DFT results

r²SCAN run on tetragonal Sc4ZrN4 (space group I4/m, #87) finished: formation energy from the elements = -1.89 eV per atom
r²SCAN run on AgNiCoO4 (space group P2/c) finished: formation energy from the elements = -0.97 eV per atom
r²SCAN run on orthorhombic W2Tc5Ge2 (space group Cmcm, #63) finished: formation energy from the elements = -0.03 eV per atom
r²SCAN run on Co2Pd3 (space group R-3m) finished: formation energy from the elements = 0.05 eV per atom
r²SCAN run on monoclinic KBa11Ru3OsH24O3F (space group Pm, #6) finished: formation energy from the elements = -1.01 eV per atom
r2SCAN+rVV10 run on monoclinic arsenious sulfide (space group P21, #4) finished: formation energy from the elements = -0.16 eV per atom [lab value: As2S3 (α, orpiment, P21/c): formation enthalpy -85.8 kJ/mol (298.15 K)]
r²SCAN run on monoclinic HfTiGeO6 (space group P21/c, #14) finished: formation energy from the elements = -2.96 eV per atom
r²SCAN run on monoclinic Cs4ZnGa2SnTe8 (space group P2, #3) finished: formation energy from the elements = -0.84 eV per atom
r²SCAN run on cubic MgMnNi4SnGe (space group F-43m, #216) finished: formation energy from the elements = -0.24 eV per atom
r²SCAN run on PbFCl-type lanthanum sulfofluoride finished: formation energy from the elements = -3.46 eV per atom
r2SCAN+U run on cubic beryllium tungstate (space group P-43m, #215) finished: formation energy from the elements = -2.31 eV per atom
r²SCAN run on scheelite-type lead molybdenum oxide finished: formation energy from the elements = -1.97 eV per atom [lab value: formation enthalpy -1051.9 kJ/mol (wulfenite, 298.15 K)]